{"formula": "RbSiH2", "sg": "C2", "xc": "PET-OMAD-S (machine-learned potential)", "energy of formation [eV per atom]": -0.1}
{"formula": "Na2ThBr2I4", "sg": "C2/m, No. 12", "xc": "PBEsol", "energy of formation [eV per atom]": -1.5}
{"formula": "AlB2-type hafnium diboride", "xc": "PBEsol", "energy of formation [eV per atom]": -1.1, "measured": "formation enthalpy -80 kcal/mol (298 K)"}
{"formula": "IrNiSi2", "sg": "Pmc2_1, No. 26", "xc": "MACE-MPA-0 (machine-learned potential)", "energy of formation [eV per atom]": -0.6}
{"formula": "Ga3Al4P7", "sg": "I-4m2, No. 119", "xc": "r²SCAN", "energy of formation [eV per atom]": -0.7}
{"formula": "ScCu2Si2", "sg": "I4/mmm, No. 139", "xc": "r²SCAN", "energy of formation [eV per atom]": -0.5}
{"formula": "Ba2RuAlO6", "sg": "Fm-3m, No. 225", "xc": "r2SCAN+D3(BJ)-ATM", "remark": "not the ground state", "energy of formation [eV per atom]": -2.6}
{"formula": "SnPbSi6", "sg": "P-42m", "xc": "PET-OMAD-S (machine-learned potential)", "energy of formation [eV per atom]": 0.2}
{"formula": "SrZrAs2O8", "sg": "C2/m", "xc": "MACE-MPA-0 (machine-learned potential)", "energy of formation [eV per atom]": -2.3}
{"formula": "InGa4P4Sb", "sg": "Cm", "xc": "HSE06", "energy of formation [eV per atom]": -0.4}
{"formula": "MgCdSe2", "sg": "P-4m2, No. 115", "xc": "r²SCAN", "energy of formation [eV per atom]": -1.1}
{"formula": "La2Ti2SiO9", "sg": "C2/m, No. 12", "xc": "r²SCAN", "energy of formation [eV per atom]": -3.5}